Computed values

Calculations on Sc2NiIn2Sn4 (Cmmm) with PBEsol yield an average volume per atom of 22 Å³ per atom.
With vdW-DF3-opt1, we obtain for the (110) surface of Nb2VMo (F-43m) (4.5 Å film) (remark: doubtful: it includes the strain energy of another functional's geometry) a surface energy γ of 2.5 J m-2.
With r2SCAN, we obtain for ScNiSn(110) (F-43m) (4.3 Å film) a mean nearest-neighbour distance of 2.435 angstrom, an extent of the slab's atomic coordinates along the surface normal of 2.175 angstrom and a separation of the closest pair of atoms of 2.362 angstrom.
With HSE06, we obtain for PbCdSnTe3(010) (Imm2) (12.6 Å film) a theoretical E_gap of 0.4 eV.